tetragonal Sr-Ni-Cu compound Sr₃Ni₄Cu₄ (I-42m, no. 121)
functional: SG4
remark: doubtful: the average over energy may be far from the value at the Fermi level itself, and can even change the other way
density of states N(E) averaged over approximately E_F ± 0.4 eV: 0.789 states/eV per atom

rhombohedral vanadium carbide V₃C₂ (R-3c, no. 167)
functional: mBEEF
density of states N(E) averaged over approximately E_F ± 0.4 eV: 0.549 states/eV per atom